Computed values

Cr2AlC MAX phase by optB88-vdW => density of states within about 0.4 eV of the Fermi level 0.865 states/eV per atom
HgZnS2 (space group Pmc21) by HSE06 hybrid DFT => theoretical smallest direct gap 1.608 eV, hole mass (harmonic mean over directions) 0.376 m_e
cubic Rb2CdNiF6 (space group Fm-3m) by PBEsol+DMFT (remark: not the ground state) => largest lasting moment of a d shell in the paramagnet 1.930 μB, largest instantaneous moment of a d shell 1.947 μB
(110) tetragonal MgPt2Al surface (space group P4/mmm), film thickness 6.1 Å by GGA-PBEsol => density of states within about 0.2 eV of the Fermi level 0.457 states/eV per atom